First-principles data

r2SCAN meta-GGA gives ZrMoSi2C4 (P3m1) (P3m1 order with 20% unlike pairs) a theoretical band gap of 0.00 eV.
SCAN predicts that AgCdF3 (Pm-3m) has a theoretical band gap of 1.22 eV.
r2SCAN meta-GGA gives Al3Ir2Mn (P4/mmm) (-1.2% biaxial strain in the (110) plane) a theoretical band gap of 0.00 eV.
DFT-LDA gives Li4BaSb2 (R-3m) a theoretical band gap of 0.45 eV.